formula, space group, case, functional, remark, result
SrYPb6, Fm-3m, -, MS1, doubtful, density of states N(E) averaged over approximately E_F ± 0.4 eV 0.430 states/eV per atom
cubic Laves phase YbRh2, -, "Ir_{Rh}, 1 in 16", SCAN+rVV10, 4f moments left out, density of states N(E) averaged over approximately E_F ± 0.4 eV 0.908 states/eV per atom; electron spin polarization in an energy window around E_F -9.56 %; maximum local spin moment 0.192 μB